- MgAgInTe3 in Cm: PET-MAD-S 1.6 (machine-learned potential) (remark: without LO-TO splitting) highest optical phonon frequency at Γ 262 cm-1